Simulation summary

r²SCAN+rVV10 gives trigonal YInSe3 in P3m1, no. 156 (absolute temperature 300 K) a lattice thermal conductivity within one 100 nm grain (a) of 5.2 W/(m K), a lattice thermal conductivity within one 100 nm grain (b) of 5.2 W/(m K) and a lattice thermal conductivity within one 100 nm grain (c) of 0.70 W/(m K).